Simulation summary

HSE gives the v_O–v_O complex in monoclinic O₂Zr [P2₁/c, monoclinic] (charge -1, spin 1/2, on the O site with 4 Zr at a mean 2.21 Å and the O site with 4 Zr at a mean 2.21 Å, about Ci symmetry, nucleus: Zr with 7 O at 2.05 to 2.28 Å, 4.07 Å from the atom with the most spin, mean of 2 alike) a net spin on the atom (in its Voronoi cell) of 0.002 electrons and a net d spin on the atom (in its PAW sphere) of 0.001 electrons. RPBE on rev-vdW-DF2 geometries gives one In atom on a free-standing trigonal-prismatic (1H) TaS₂ monolayer missing one S atom from its upper face (remark: the same calculation in r2SCAN+rVV10 missed its lab check; a site away from the opening is lower) a binding energy (at its deepest site, against the free atom, positive if bound) of 2.17 eV and an energy relative to an adatom on the pristine sheet (at its deepest site) of 0.40 eV. r²SCAN-D4//ωB97X-D3(BJ) predicts that gaseous AsH2(OH) (name: hydroxyarsine) (remark: not checked against measurements) has a vertical ionization energy of 10.38 eV and an adiabatic ionization energy of 9.33 eV. ωB97M-V//PBE0-D3(BJ) predicts that the gas-phase reaction Al(CH3CH(CH2)CH3)F2 → Al(CH3CH(CH2)CH3)F + F (remark: not checked against measurements) has a reaction enthalpy at 298 K of 663.0 kJ/mol. r²SCAN gives amorphous indium gallium oxide (In:Ga = 2:1 in atomic ratio) with interstitial oxygen (charge 0, as a peroxide ion, with O bonded to Ga at 1.90 Å, In at 2.28 Å, and O bonded to Ga at 1.89 Å, In at 2.48 Å) (remark: a learned potential made the glass) a O-O bond length of 1.494 Å, a highest harmonic wavenumber of the defect's atoms, with the host held of 867 cm-1 and a mean Bader charge of that O of -0.71 e. LAK on r²SCAN geometries gives an O atom (of a hydroxyl; neighbours Ga at 1.84 Å (which has 4 O), Zn at 1.93 Å (4 O); H at 1.039 Å; 1.04 Å from the defect) at interstitial H (charge -1; as a hydroxyl; nearest metals Ga at 2.2 Å, Zn at 2.2 Å, Ga at 2.5 Å, Zn at 2.6 Å and In at 3.1 Å) in non-crystalline In–Ga–Zn oxide with [In]:[Ga]:[Zn] = 4:2:3 (remark: such values missed their lab check; a learned potential made the glass; metals trap two of the electrons, and in HSE06 such forms are almost never as stable as charge +1; includes a lasting rearrangement of the glass) a quadrupole coupling C_Q of ¹⁷O of 4.78 MHz and a field-gradient asymmetry η of 0.65. RPBE//r²SCAN+rVV10 gives an inhibitor layer of butylamine (bound by BuNH2 → C4H10N* + ½ H2) on Cu (111), bare (1.48 nm² cell) (remark: r2SCAN+rVV10 missed its lab check on layers' densities and losses) a reaction energy per added molecule (from 0 to 0.7 per nm²) of 0.94 eV, a reaction energy per added molecule (from 0.7 to 1.3 per nm²) of 0.95 eV, a reaction energy per added molecule (from 1.3 to 2 per nm²) of 0.98 eV, a reaction energy per added molecule (from 2 to 2.7 per nm²) of 0.98 eV, a reaction energy per added molecule (from 2.7 to 3.4 per nm²) of 1.44 eV and a reaction energy per added molecule (from 3.4 to 4 per nm²) of 1.44 eV. r²SCAN+rVV10 gives a C atom (bonded to 3 H and S) of intact adsorbed MeSH on hydroxylated monoclinic HfO₂(1̄11) surface (2.3 terminal OH/nm², 2.3 bridging OH/nm²) (coverage 0.76 per nm²) a bond length C-H of 1.09 Å, a bond length C-S of 1.81 Å and a height above the adsorbate-free surface's top heavy atom of 1.6 Å.